First-principles data

According to PBEsol, the band of the Si-O stretch of OH bonded to Si (mixed with the motion of the slab's own bonds; one mode per cell) at the reacting site after the step O-HfCl3* + H2S → O-HfCl2(SH)* + HCl (earlier: HfCl4 binds at O-H and loses Cl as HCl) on α-cristobalite SiO2(101) with 4.9 single silanols per nm² (1.6 nm² cell) (remark: not checked against measurements; the product may have lower forms) has an IR band intensity per simulation cell (electric field along the surface normal) of 43 km/mol.
At the rev-vdW-DF2 level, the band of the symmetric Ge-H stretch of GeH3 bonded to Si (one mode per cell) at the reacting site after the step Ge2H6(g) → GeH3* + GeH3* (at neighbouring atoms of two dimers in one row (bare Si and bare Ge)) on otherwise H-terminated Si(001)-2×1 (A_cell = 2.4 nm²) (remark: not checked against measurements; the product may have lower forms) shows an IR band intensity per simulation cell (electric field along the surface normal) of 28 km/mol.
At the r²SCAN+rVV10 level, the band of the torsion of OH bonded to Si (mixed with the bend of NH bonded to two Si; 3 modes per cell) on β-Si3N4(0001) with 6.0 OH and 6.0 NH per nm² (1.5 nm² cell) (remark: not checked against measurements; less sure, as it couples to atoms that were held) shows an IR band intensity per simulation cell (electric field along the surface normal) of 220 km/mol.